amorphous HfO₂ with 6.7×10¹⁴ OH/cm², reaction [C5H13O2Si]* + Ru(tmm)(CO)3 → [C5H13O2Si]Ru(tmm)(CO)2* + CO (Ru(tmm)(CO)3 = tricarbonyl(trimethylenemethane)ruthenium) at a full inhibitor layer of trimethoxy(propyl)silane (bound by Si(nPr)(OMe)3 + H* → SiC5H13O2* + CH4O; 2.5 per nm²), less one molecule per cell,, 1.19 nm² of surface per supercell / r²SCAN+rVV10 (remark: an unconfirmed saddle; one patch of a glass that a learned potential made) / Bader charge of the reacting O atom at the transition state -1.41 e / Bader charge of the reacting Ru atom at the transition state 0.89 e / Bader charge of the reacting C atom at the transition state 1.11 e
α-cristobalite SiO₂(101) surface with a single-silanol density of 4.9 nm⁻², reaction O-H* + RuCp2 → O-Ru(C5H5)* + CpH (first ligand exchange), slab model with a 1.63 nm² lateral cell / r²SCAN+rVV10 / Bader charge of the reacting O atom at the transition state -1.57 e / Bader charge of the reacting H atom at the transition state 0.17 e / Bader charge of the reacting Ru atom at the transition state 0.78 e
a-Si₃N₄ with an areal density of 4.3 per nm² for NH₂ and 4.3 per nm² for NH, reaction [C11H19O2]* + Ru(tmm)(CO)3 → [C11H19O2]Ru(tmm)(CO)2* + CO (Ru(tmm)(CO)3 = tricarbonyl(trimethylenemethane)ruthenium) at a full inhibitor layer of 2,2,6,6-tetramethyl-3,5-heptanedione (enol) (bound by Hthd + NH2* → C11H19O2* + NH3; 1.7 per nm²), less one molecule per cell,, 1.16 nm² of surface per supercell / r²SCAN+rVV10 (remark: an unconfirmed saddle; one patch of a glass that a learned potential made; the reference layer relaxed to a lower form; the slab has a lower form) / Bader charge of the reacting O atom at the transition state -1.22 e / Bader charge of the reacting Ru atom at the transition state 0.90 e / Bader charge of the reacting C atom at the transition state 1.15 e
hydroxyl-terminated α-Al₂O₃(0001), 15.3 bridging OH per nm², reaction O-H* + O-ZrCl3* → (O)2ZrCl2* + HCl (later ligand exchange; following O-H* + ZrCl4 → O-ZrCl3* + HCl; the grafted Zr is bonded to one O and two OH of the surface), slab model with a 1.37 nm² lateral cell / r²SCAN+rVV10 (remark: other bonds change too) / Bader charge of the reacting O atom at the transition state -1.47 e / Bader charge of the reacting H atom at the transition state 0.43 e / Bader charge of the reacting Zr atom at the transition state 2.54 e / Bader charge of the reacting Cl atom at the transition state -0.46 e
hydroxylated monoclinic ZrO₂(1̄11) with 4.5 bridging OH nm⁻², reaction O-H* + HfCpCl3 → O-HfCl3* + CpH (HfCpCl3 = trichloro(cyclopentadienyl)hafnium), 1.33 nm² of surface per supercell / r²SCAN+rVV10 / Bader charge of the reacting O atom at the transition state -1.24 e / Bader charge of the reacting H atom at the transition state 0.40 e / Bader charge of the reacting Hf atom at the transition state 2.53 e
TiN(111), with a full layer of O in the places of the next N, and H on one O in three, reaction O-[C5H13O2Si]* + MoCl5 → O-MoCl4* + [C5H13O2Si]Cl at a full inhibitor layer of trimethoxy(propyl)silane (bound by Si(nPr)(OMe)3 + H* → SiC5H13O2* + CH4O; 1.8 per nm²), 1.62 nm² cell / r²SCAN+rVV10 / Bader charge of the reacting O atom at the transition state -1.26 e / Bader charge of the reacting Si atom at the transition state 3.16 e / Bader charge of the reacting Mo atom at the transition state 1.76 e / Bader charge of the reacting Cl atom at the transition state -0.76 e
amorphous Ta₂O₅ with 4.7×10¹⁴ OH/cm², reaction Ru(tmm)(CO)3 → Ru(tmm)(CO)2* + CO (Ru(tmm)(CO)3 = tricarbonyl(trimethylenemethane)ruthenium) at a full inhibitor layer of butanethiol (bound by BuSH + OH* → C4H9S* + H2O; 3.1 per nm²), less one molecule per cell,, 1.27 nm² of surface per supercell / r²SCAN+rVV10 (remark: an unconfirmed saddle; one patch of a glass that a learned potential made; the slab has a lower form) / Bader charge of the reacting O atom at the transition state -1.22 e / Bader charge of the reacting Ru atom at the transition state 0.87 e / Bader charge of the reacting C atom at the transition state 1.07 e
amorphous InGaZnO4 with 6.9 OH per nm², reaction O-H* + O-W(NtBu)2(NMe2)* → (O)2W(NtBu)2* + HNMe2 (later ligand exchange; following O-H* + W(NtBu)2(NMe2)2 → O-W(NtBu)2(NMe2)* + HNMe2; the grafted W is bonded to one O and one OH of the surface), 1.16 nm² cell / r²SCAN+rVV10 (remark: one patch of a glass that a learned potential made) / Bader charge of the reacting O atom at the transition state -1.28 e / Bader charge of the reacting H atom at the transition state 0.56 e / Bader charge of the reacting W atom at the transition state 2.63 e / Bader charge of the reacting N atom at the transition state -1.21 e